Calculated properties

Calculations on Al3Ga3PN5 (space group No. 1) with r2SCAN meta-GGA (remark: doubtful: it includes the strain energy of another functional's geometry) yield an E_mix (ref. Ga6PN5 and Al6PN5, both Cm) of 3.726 meV/atom.